First-principles data

r2SCAN+rVV10 gives cubic TiW(100) [bcc (100)] on top of cubic YPd3(100) a W_sep of 4.43 J m-2, a minimum interfacial distance of 2.52 angstrom and a contact potential difference Φ(TiW) − Φ(YPd3) of -1.03 eV.

r2SCAN+rVV10 predicts that rosiaite-type PbSb2O6(10-12) on top of cubic GaP(100) has a W_sep of 1.72 J m-2, a minimum interfacial distance of 1.84 angstrom and an interfacial dipole of 0.42 eV.

r2SCAN+rVV10 predicts that cubic TmMg(110) on top of trigonal Co2AlSi2(11-20) has a W_sep of 3.00 J m-2, a minimum interfacial distance of 2.45 angstrom and a contact potential difference Φ(TmMg) − Φ(Co2AlSi2) of -1.22 eV.

r2SCAN+rVV10 predicts that orthorhombic Rb2PtS2(011) on top of trigonal Te(10-10) has a W_sep of 0.41 J m-2, a minimum interfacial distance of 3.18 angstrom and an interfacial dipole of -1.70 eV.

r2SCAN+rVV10 predicts that I-42d AgInS2(110) on P-4m2 InGaP2(112) [zincblende (110)], fit 2 has a W_sep of 1.44 J m-2, a minimum distance across the interface of 2.32 angstrom and an interfacial dipole of 0.30 eV.

r2SCAN+rVV10 predicts that R-3m YOF(0001) on P42/mnm TiO2(110) has a W_sep of 0.73 J m-2, a minimum interfacial distance of 1.93 angstrom and an interfacial dipole of -0.91 eV.

r2SCAN+rVV10 gives hexagonal MnBi(10-10) on top of cubic LiCl(100) (remark: this method failed a lab check: work of separation) a W_sep of 0.21 J m-2.

r2SCAN+rVV10 predicts that orthorhombic PdS2(001) on top of tetragonal ScVO4(101) has a W_sep of 0.41 J m-2, a minimum interfacial distance of 2.75 angstrom and an interfacial dipole of -0.13 eV.

r2SCAN+rVV10 predicts that tetragonal HfO2(101) on top of cubic CdTe(110) has a W_sep of 0.46 J m-2, a minimum interfacial distance of 2.32 angstrom and an interfacial dipole of -0.18 eV.

r2SCAN+rVV10 gives a Sb(0001)/B-terminated HfB2(0001) stack a W_sep of 1.50 J m-2, a contact angle θ of 0 degrees and a separation between the metal and substrate slabs of 2.18 angstrom.

r2SCAN+rVV10 predicts that D88 Ti5Si3(10-10) on top of monoclinic As2Te3(001) (remark: this method failed a lab check: work of separation) has a W_sep of 3.10 J m-2.

r2SCAN+rVV10 gives P21/m HfS3(001) on Fm-3m YN(100) a W_sep of 0.58 J m-2, a minimum interfacial distance of 3.10 angstrom and an interfacial dipole of 1.11 eV.